Computed values

- ordered Hg0.4Cd0.4Zn0.2Te (I-4m2, #119): r2SCANh net magnetization 0.00 Bohr magnetons per atom
- HfS3 (P21/m): r2SCAN+D4 shear modulus G 26 GPa, Young modulus 64 GPa
- Sm2Te3 (Pnma), (013) surface: r2SCAN+rVV10 (remark: about 1.0 eV more on a face of like energy; 4f levels left out) EA (semi-local DFT) 4.44 eV, VBM depth below vacuum (semi-local functional) 4.58 eV
- Sc6Zr2N(010) slab (C2/c, #15): r²SCAN (remark: on (010), next to Sc) r2SCAN activation energy for dissociation of adsorbed H2 0.07 eV, E_TS(H2 dissociation, r²SCAN) -0.07 eV